## tetragonal BaMgNF (P4/nmm, tetragonal)
r2SCAN results
conduction-band effective mass: 1.11 mₑ

## tetragonal Li₅PS (P4/mmm, tetragonal)
r2SCAN results
conduction-band effective mass: 0.49 mₑ

## rhombohedral AlSiTe (R-3m, rhombohedral)
rev-vdW-DF2 results
remark: doubtful: two programs disagree under rev-vdW-DF2
conduction-band effective mass: 0.48 mₑ

## rhombohedral Ga₂Al₂BP₅ (R3m, rhombohedral)
MS0 results
conduction-band effective mass: 0.26 mₑ

## tetragonal Fr₂AsOCl₅ (I4mm, tetragonal)
r2SCAN results
remark: doubtful: two programs disagree under PBEsol
conduction-band effective mass: 0.86 mₑ

## rhombohedral PtN₂O₂ (R-3m, rhombohedral)
LDA results
conduction-band effective mass: 2.48 mₑ

## rhombohedral SbScO₃ (R3m, rhombohedral)
r2SCAN results
conduction-band effective mass: 0.61 mₑ

## RbCl3 (R-3m)
PBEsol results
conduction-band effective mass: 1.52 mₑ

## monoclinic K₂NaN₉ (C2/m, monoclinic)
HSE06 results
conduction-band effective mass: 1.06 mₑ

## trigonal Ga₅Al₃TeSe₇ (P3m1, trigonal)
HSE06+D3(BJ) results
conduction-band effective mass: 0.47 mₑ

## monoclinic MgPSe₂Br (C2/m, monoclinic)
PBEsol results
conduction-band effective mass: 0.32 mₑ

## orthorhombic In₂VAsO₈ (Amm2, orthorhombic)
r2SCAN results
conduction-band effective mass: 0.44 mₑ

## cubic Ca₃SbCl₃ (Pm-3m, cubic)
r2SCAN results
conduction-band effective mass: 0.46 mₑ

## ZrSiC2 (P63mc)
r2SCAN results
conduction-band effective mass: 0.25 mₑ

## rhombohedral Al₇N₂P₅ (R3m, rhombohedral)
HSE06 results
conduction-band effective mass: 0.27 mₑ

## monoclinic Rb₂InLaS₄ (P2/m, monoclinic)
LDA results
conduction-band effective mass: 0.22 mₑ